DFT results

At the DFT-r2SCAN level, ordered BaAu2Ge1.5Si0.5 [P-4m2] shows a hyperbolic bandwidth of 0.00 eV and an average interband contribution to Im(ε) in the 800–2500 nm range of 27.